{"compound": "TiIr5", "space_group": "Cmmm, orthorhombic", "method": "PBEsol", "D(E) averaged from about 0.4 eV below to about 0.4 eV above EF [states/eV per atom]": 0.803}
{"compound": "NaBC", "space_group": "P63/mmc, hexagonal", "method": "SevenNet-l3i5 (machine-learned potential)", "formation energy per atom [eV atom⁻¹]": -0.1}
{"compound": "Ca2Pd4SnGeSi2", "space_group": "P4mm, tetragonal", "system": "(1,1) superlattice", "method": "HSE06", "D(E) averaged from about 0.4 eV below to about 0.4 eV above EF [states/eV per atom]": 0.392}
{"compound": "Au3InBi2", "space_group": "I4/mmm, tetragonal", "method": "r²SCAN", "volumetric mass density [g/cm3]": 12.52, "mean nearest-neighbour distance [angstrom]": 2.855, "a [angstrom]": 4.133, "lattice parameter c [angstrom]": 17.45, "mean bond length at the Bi site for 6-fold coordination [angstrom]": 2.929}
{"compound": "Ni3Pd3Cd2", "space_group": "P-3m1, trigonal", "system": "(2,2) superlattice", "method": "PBEsol+DMFT", "largest lasting magnetic moment of any d shell in the paramagnetic regime [μ_B]": 0.425, "maximum instantaneous local moment of a d shell [μ_B]": 1.005, "mass enhancement factor": 2.705}
{"compound": "LaSCl", "space_group": "P4/nmm, tetragonal", "method": "HSE06", "calculated electronic band gap [eV]": 1.9}
{"compound": "HfZrSSe3", "space_group": "Pm, monoclinic", "method": "rev-vdW-DF2", "formation energy per atom [eV atom⁻¹]": -1.4}
{"compound": "Na2SrCaSb2", "space_group": "P-4m2, tetragonal", "system": "(4,4) superlattice", "method": "vdW-DF", "remark": "doubtful: it includes the strain energy of another functional's geometry", "formation energy per atom [eV atom⁻¹]": -0.9}
{"compound": "TaAuCoCd", "space_group": "I-4m2, tetragonal", "method": "PBEsol+DMFT", "largest lasting magnetic moment of any d shell in the paramagnetic regime [μ_B]": 0.871, "maximum instantaneous local moment of a d shell [μ_B]": 1.551, "mass enhancement factor": 2.542}
{"compound": "Zr2CuRh", "space_group": "Cmmm, orthorhombic", "system": "(1,1) superlattice", "method": "BEEF-vdW", "atomic volume [Å^3/atom]": 18}
{"compound": "Mg2SiGeO6", "space_group": "Amm2, orthorhombic", "system": "(2,2) superlattice", "method": "HSE06+BSE", "refractive index n at 589 nm with electron-hole interaction": 1.906}
{"compound": "Sc4Au2TlCd", "space_group": "P4/mmm, tetragonal", "system": "(1,1) superlattice", "method": "SevenNet-l3i5 (machine-learned potential)", "bulk modulus [GPa]": 69}